Calculated properties

crystal & symmetry & case & functional & result \\
\hline
Co4NiAg3 & R-3m & on the lattice of Co4NiCu3 & r²SCAN & density of states within about 0.2 eV of the Fermi energy 0.617 states/eV per atom; spin polarization near the Fermi level -65.16 %; largest single-site spin moment (m_max) 1.793 μ_B \\
tetragonal NiCo₃Al₄ & P4/mmm & - & MS-B86bl & density of states within about 0.2 eV of the Fermi energy 0.538 states/eV per atom \\